Computed values

formula  case  theory  remark  result
the reaction TiCpCl3* → Ti(cyclo[CCHCHCHCH])Cl3* + H* on Si-terminated C54-TiSi2(111) precovered with 13.9 H per nm²  1.36 nm² cell  optB88-vdW//rev-vdW-DF2  the same calculation in rev-vdW-DF2 missed its lab check on clean surfaces' barriers; the surface itself rearranges; the layer rearranges into a higher form than its reference, and a lower one may exist; may include a further rebuilding of the surface; no saddle was found on the path  energy of the proposed path's top above the adsorbed reactant 1.48 eV; energy of the proposed path's top relative to the gas-phase reactant 0.74 eV; energy of the proposed path's top less that on the clean surface, both relative to the gas 0.41 eV
amorphous ZrSiO4  reaction Si-O + H2 → Si-H + H-O of one molecule with one Si-O bond, at one 1.67 Å bond picked for a low product, with the attacked Si bonded to 4 O, and the leaving O to 1 Si and 2 Zr at angles of 98° and 105° to the bond, in the product  r2SCAN+rVV10  a learned potential made the glass  distance from the attacked Si to the leaving O 2.76 Å; distance from the attacked Si to the molecule's attacking H 1.47 Å; distance from the molecule's attacking H to the transferred H 2.76 Å; distance from the leaving O to the transferred H 0.98 Å
(101)-oriented alpha-cristobalite SiO2 with 4.9 Q3 Si-OH surface sites per nm²  band of the C-O stretch of CO bonded to Ru (the higher in wavenumber of 2 such; one mode per cell) at the reacting site after the step O-Ru(C5H5)(CO)2* + H2O → O-Ru(OH)(CO)2* + CpH (earlier: RuCpEt(CO)2 binds at O-H and loses Et as C2H6), slab model with a cell area of 1.6 nm²  rev-vdW-DF2  not checked against measurements; the product may have lower forms  infrared intensity (per cell, field normal to the surface) 200 km/mol
gaseous SnBr4  name: tin tetrabromide  G0W0@ωB97X-D3(BJ)//ωB97X-D3(BJ)  not checked against measurements  binding energy of occupied level 2 (counted from the highest, with levels of like energy grouped) 11.4 eV; binding energy of occupied level 3 (counted from the highest, with levels of like energy grouped) 11.7 eV; binding energy of occupied level 4 (counted from the highest, with levels of like energy grouped) 13.3 eV; binding energy of occupied level 5 (counted from the highest, with levels of like energy grouped) 16.9 eV; binding energy of occupied level 6 (counted from the highest, with levels of like energy grouped) 24.5 eV; binding energy of occupied level 7 (counted from the highest, with levels of like energy grouped) 25.2 eV